CrMnMoTi (F-43m, no. 216) / r²SCAN / Drude plasma energy ħΩ_p: 5.00 eV / root mean square (RMS) electron velocity on the Fermi surface: 4.72 ×10⁵ m/s / λ × ρ0: 10.5 ×10⁻¹⁶ Ω m² / transport spin polarization: -73 %
Al4Ca2CuZn3 (P-4m2, no. 115) / r²SCAN / Drude plasma energy ħΩ_p: 6.02 eV / root mean square (RMS) electron velocity on the Fermi surface: 8.52 ×10⁵ m/s / λ × ρ0: 11.8 ×10⁻¹⁶ Ω m² / smallest intraband plasma frequency: 5.67 eV / max. plasma freq.: 6.19 eV / ρ0λ along the best axis: 10.9 ×10⁻¹⁶ Ω m²
CGeMn2Zr (Cmcm, no. 63) / r²SCAN / Drude plasma energy ħΩ_p: 2.27 eV / root mean square (RMS) electron velocity on the Fermi surface: 2.57 ×10⁵ m/s / λ × ρ0: 26.4 ×10⁻¹⁶ Ω m² / smallest intraband plasma frequency: 2.14 eV / max. plasma freq.: 2.34 eV / ρ0λ along the best axis: 23.3 ×10⁻¹⁶ Ω m²
AuCuZr (I4mm, no. 107) / r²SCAN / Drude plasma energy ħΩ_p: 2.85 eV / root mean square (RMS) electron velocity on the Fermi surface: 4.10 ×10⁵ m/s / λ × ρ0: 26.8 ×10⁻¹⁶ Ω m² / smallest intraband plasma frequency: 2.33 eV / max. plasma freq.: 3.07 eV / ρ0λ along the best axis: 22.1 ×10⁻¹⁶ Ω m²
CaP4Rh6 (P-6m2, no. 187) / r²SCAN / Drude plasma energy ħΩ_p: 2.90 eV / root mean square (RMS) electron velocity on the Fermi surface: 3.06 ×10⁵ m/s / λ × ρ0: 18.8 ×10⁻¹⁶ Ω m² / smallest intraband plasma frequency: 2.87 eV / max. plasma freq.: 2.92 eV / ρ0λ along the best axis: 18.7 ×10⁻¹⁶ Ω m²
B2FeW2 (P4/mbm, no. 127) / r²SCAN / Drude plasma energy ħΩ_p: 4.20 eV / root mean square (RMS) electron velocity on the Fermi surface: 4.51 ×10⁵ m/s / λ × ρ0: 13.3 ×10⁻¹⁶ Ω m² / smallest intraband plasma frequency: 3.94 eV / max. plasma freq.: 4.33 eV / ρ0λ along the best axis: 12.8 ×10⁻¹⁶ Ω m²
Cu3LaO12Ti4 (Im-3, no. 204) / r2SCAN+U / Drude plasma energy ħΩ_p: 1.38 eV / root mean square (RMS) electron velocity on the Fermi surface: 1.60 ×10⁵ m/s / λ × ρ0: 42.3 ×10⁻¹⁶ Ω m² / transport spin polarization: -100 %
Au4Ge2Sc3Si2 (Immm, no. 71) / r²SCAN / Drude plasma energy ħΩ_p: 2.76 eV / root mean square (RMS) electron velocity on the Fermi surface: 4.94 ×10⁵ m/s / λ × ρ0: 35.9 ×10⁻¹⁶ Ω m² / smallest intraband plasma frequency: 1.96 eV / max. plasma freq.: 3.62 eV / ρ0λ along the best axis: 23.5 ×10⁻¹⁶ Ω m²
Ag3La2MgSn4 (P-4m2, no. 115) / r²SCAN / Drude plasma energy ħΩ_p: 3.76 eV / root mean square (RMS) electron velocity on the Fermi surface: 7.00 ×10⁵ m/s / λ × ρ0: 27.6 ×10⁻¹⁶ Ω m² / smallest intraband plasma frequency: 1.53 eV / max. plasma freq.: 4.47 eV / ρ0λ along the best axis: 20.2 ×10⁻¹⁶ Ω m²
B4CrU (Pbam, no. 55) / r²SCAN / Drude plasma energy ħΩ_p: 1.87 eV / root mean square (RMS) electron velocity on the Fermi surface: 1.76 ×10⁵ m/s / λ × ρ0: 26.1 ×10⁻¹⁶ Ω m² / smallest intraband plasma frequency: 1.82 eV / max. plasma freq.: 1.95 eV / ρ0λ along the best axis: 25.2 ×10⁻¹⁶ Ω m²
NiPt6Rh2 (C2/m, no. 12) / r²SCAN / Drude plasma energy ħΩ_p: 5.18 eV / root mean square (RMS) electron velocity on the Fermi surface: 3.64 ×10⁵ m/s / λ × ρ0: 7.61 ×10⁻¹⁶ Ω m² / smallest intraband plasma frequency: 4.80 eV / max. plasma freq.: 5.50 eV / ρ0λ along the best axis: 6.86 ×10⁻¹⁶ Ω m²
AlAu6Sr (P4/mmm, no. 123) / r²SCAN / Drude plasma energy ħΩ_p: 5.36 eV / root mean square (RMS) electron velocity on the Fermi surface: 7.56 ×10⁵ m/s / λ × ρ0: 14.1 ×10⁻¹⁶ Ω m² / smallest intraband plasma frequency: 5.18 eV / max. plasma freq.: 5.71 eV / ρ0λ along the best axis: 11.7 ×10⁻¹⁶ Ω m²
Al3Au4Y2 (Cmce, no. 64) / r²SCAN / Drude plasma energy ħΩ_p: 3.15 eV / root mean square (RMS) electron velocity on the Fermi surface: 4.60 ×10⁵ m/s / λ × ρ0: 24.8 ×10⁻¹⁶ Ω m² / smallest intraband plasma frequency: 2.20 eV / max. plasma freq.: 4.18 eV / ρ0λ along the best axis: 15.4 ×10⁻¹⁶ Ω m²
Ir6MoTi (P-6m2, no. 187) / r²SCAN / Drude plasma energy ħΩ_p: 4.77 eV / root mean square (RMS) electron velocity on the Fermi surface: 5.21 ×10⁵ m/s / λ × ρ0: 12.7 ×10⁻¹⁶ Ω m² / smallest intraband plasma frequency: 4.58 eV / max. plasma freq.: 5.12 eV / ρ0λ along the best axis: 10.5 ×10⁻¹⁶ Ω m²
NiPt (P2, no. 3) / r²SCAN / Drude plasma energy ħΩ_p: 4.42 eV / root mean square (RMS) electron velocity on the Fermi surface: 3.42 ×10⁵ m/s / λ × ρ0: 10.5 ×10⁻¹⁶ Ω m² / smallest intraband plasma frequency: 3.98 eV / max. plasma freq.: 4.82 eV / ρ0λ along the best axis: 9.90 ×10⁻¹⁶ Ω m²
Ti5C4O (C2/m) / r²SCAN / Drude plasma energy ħΩ_p: 4.52 eV / root mean square (RMS) electron velocity on the Fermi surface: 5.08 ×10⁵ m/s / λ × ρ0: 12.9 ×10⁻¹⁶ Ω m² / smallest intraband plasma frequency: 4.23 eV / max. plasma freq.: 4.74 eV / ρ0λ along the best axis: 11.6 ×10⁻¹⁶ Ω m²